zinc-blende ZnS [F-43m], vacancy of Zn, net spin 0 μB at charge 0 and 1 μB at charge -1 / HSE06 (remark: one charge is never the lowest (negative U); other motions may carry the capture; one vibration describes it poorly; from an extrapolated curve; such barriers missed their lab check, and real ones can be far lower) / Marcus barrier height for hole trapping at the defect with charge -1: 0.12 eV
monoclinic gallium sesquioxide, complex formed by S replacing O and a vacant Ga site (S_O–Va_Ga), mean bond lengths 1.84 Å to the 4 O neighbours of the Ga site and 1.91 Å to the 3 Ga neighbours of the O site, net magnetization 0 μB at charge -1 and 1 μB at charge -2, metastable configuration of charge -1 / HSE06 (remark: the same atoms are lower as another defect; a lower electronic state was found; one charge is never the lowest (negative U); one vibration describes it poorly; the host also self-traps holes; from an extrapolated curve; such barriers missed their lab check, and real ones can be far lower) / Marcus barrier height for hole trapping at the defect with charge -2: 0.00 eV
monoclinic zirconium(IV) oxide [P2_1/c, #14], Sr replacing Zr (Sr_Zr), total spin moment of 0 μB in the 0 charge state and 1 μB in the -1 charge state, with a metastable structure in the -1 charge state / DD-r2SCAN (remark: one charge is never the lowest (negative U); the carrier changes its orbital on the way; one vibration describes it poorly; the host also self-traps holes; from an extrapolated curve; such barriers missed their lab check, and real ones can be far lower) / Marcus barrier height for hole trapping at the defect with charge -1: 0.18 eV
aluminium nitride, P replacing N (P_N), spin state with total moment 0 μB for defect charge +4 and 1 μB for defect charge +3 / DD-r2SCAN (remark: it has rearranged away from the named sites; the same atoms are lower as another defect; a lower electronic state was found; an unsure charge correction; one vibration describes it poorly; such barriers missed their lab check, and real ones can be far lower) / activation barrier for capture of an electron at charge +4, Marcus model: 2.03 eV / classical h⁺ capture barrier (CCD curve crossing, q_initial = +3): 0.47 eV / Marcus barrier height for hole trapping at the defect with charge +3: 0.32 eV
4H-carborundum, complex formed by Al replacing Si and antisite Si on the C sublattice (Al_Si–Si_C), on the quasi-cubic site of C and the quasi-cubic site of Si, net spin 0 μB at charge +1 and 1 μB at charge 0 / HSE06 (remark: such barriers missed their lab check, and real ones can be far lower) / activation barrier for capture of an electron at charge +1, Marcus model: 1.96 eV / classical h⁺ capture barrier (CCD curve crossing, q_initial = 0): 0.05 eV / Marcus barrier height for hole trapping at the defect with charge 0: 0.03 eV
α-quartz SiO2 [P3221], C on O's site next to P on Si's site, net spin 1 μB at charge +2 and 2 μB at charge +1, in a metastable form at charge +1 / HISS (remark: one charge is never the lowest (negative U); it has rearranged away from the named sites; a lower electronic state was found; the pair isn't bound at some charges; the carrier changes its orbital on the way; one vibration describes it poorly; such barriers missed their lab check, and real ones can be far lower) / activation barrier for capture of an electron at charge +2, Marcus model: 0.40 eV
elemental silicon, complex formed by a substitutional C dopant and a substitutional Pt dopant (C_Si–Pt_Si), spin state with total moment 0 μB for defect charge 0 and 1 μB for defect charge -1 / HSE06 (remark: such barriers missed their lab check, and real ones can be far lower) / activation barrier for capture of an electron at charge 0, Marcus model: 0.02 eV / Marcus barrier height for hole trapping at the defect with charge -1: 1.61 eV
rutile TiO2 [P42/mnm], Mo on Ti's site, net spin 0 μB at charge +2 and 1 μB at charge +1 / DD-r2SCAN (remark: depends on the cell's size; such barriers missed their lab check, and real ones can be far lower) / activation barrier for capture of an electron at charge +2, Marcus model: 0.01 eV